Calculated properties

When tetragonal AmAsO4 [I41/a] is calculated with DFT (r2SCAN), the electron eff. mass (ab plane) is 10 m₀ and the effective mass of electrons along the crystallographic c axis is 36 m₀.
When cubic PdCu4Ag [F-43m] is calculated with DFT (r2SCAN), the interband ε2 at 0.5 eV is 64, the interband ε2 at 0.75 eV is 31, the interband ε2 at 1 eV is 20, the interband ε2 at 1.25 eV is 16, the interband ε2 at 1.5 eV is 18 and the interband ε2 at 2 eV is 21.
We ran hybrid DFT (HSE06) on monoclinic RbNiUTe3 [P21/m] and found that its calculated minimum direct band gap is 0.85 eV.
We ran hybrid DFT (HSE06) on Sr2Cu3O2Se2 [I4/mmm] and found that its calculated VBM–CBM gap is 0.88 eV.